Simulation summary

Formula, Space group, System, Method, min. optical phonon freq. at Γ (imag. as negative) [cm-1]
trigonal YNaOS, P3m1, -, GGA-PBEsol, 94.63
cubic strontium hexaboride (SrB6), Pm-3m, -, SevenNet-l3i5 (machine-learned potential), 172.7
cubic magnesium phosphide (Mg3P2), Pn-3m, "+1.5% biaxial strain in the (111) plane, other dimensions held", SevenNet-0 (machine-learned potential), 78.35
trigonal intermetallic NbMo2, P-3m1, -, PET-OMat-S (machine-learned potential), 197.2